Task: estimate the transition-state theory on rev-vdW-DF2//r2SCAN+rVV10 result for the etch step (*Si)3Si• + CHF3(g) → (*Si)3SiF + CHF2(g) (the dangling bond taking F from CHF3) on Si(111), with one H on each top Si atom (1.15 nm² cell) (remark: r2SCAN+rVV10 missed its lab check on barriers; semilocal DFT tends to lower or remove radicals' barriers).
Answer: log10 of the forward rate per vacant site (s⁻¹) from the gas at a reactant partial pressure of 1 Torr and 25 °C -10.8, log10 of the forward rate per vacant site (s⁻¹) from the gas at a reactant partial pressure of 1 Torr and 250 °C -4.8, log10 of the forward rate per vacant site (s⁻¹) from the gas at a reactant partial pressure of 1 Torr and 600 °C -1.4 and log10(k/s⁻¹) for barrier crossing from the adsorbed state at 25 °C -2.2

Task: estimate the transition-state theory on ωB97M-V//r2SCAN+rVV10 result for the reaction O-HfCl3* + glycol → O-HfCl2(OCH2CH2OH)* + HCl (co-reactant's ligand exchange; following O-H* + HfCl4 → O-HfCl3* + HCl; the grafted Hf is bonded to one O and one OH of the surface) on α-cristobalite SiO2(101) with 4.9 single Si-OH groups per nm² (1.63 nm² cell) (remark: r2SCAN+rVV10 missed its lab check on barriers; a lower path may exist; the products lie above the transition state).
Answer: log10 of the rate in s⁻¹ per unoccupied site for gas-phase reactant at 1 Torr crossing the barrier at 300 °C 4.8, log10 of the rate in s⁻¹ per unoccupied site for gas-phase reactant at 1 Torr crossing the barrier at 400 °C 3.9, log10(k/s⁻¹) from the adsorbed state at 100 °C 1.0, log10(k/s⁻¹) from the adsorbed state at 200 °C 3.4, log10(k/s⁻¹) from the adsorbed state at 300 °C 4.9 and log10(k/s⁻¹) from the adsorbed state at 400 °C 6.0